Simulation summary

Formula & Symmetry & Case & Theory & Remark & Spin polarization near the Fermi level [%] & Largest on-site spin moment [μB] \\
\hline
KCuVN2 (potassium copper vanadium nitride) & P-4m2 & -0.5% biaxial strain in the (001) plane & DFT-r2SCAN & doubtful & 94.10 & 1.105 \\